First-principles data

formula; symmetry; system; functional; remark; result
InSe; -; two-dimensional structure, 180°-twisted bilayer with Se in the hollow position; optB86b-vdW; -; binding energy of the two layers 0.302 J/m²
L10 AgPd; -; m/n superlattice, m = 1, n = 1; PET-OMat-S (machine-learned potential); -; volume 16 Å³/atom
SeTeW; -; two-dimensional structure, bilayer, 180° twist, Te on top of Se; LDA; doubtful; ionization potential 5.5 eV
orthorhombic Bi2Na2S3Se; Imm2, #44; -; PBE; -; formation energy -0.7 eV/atom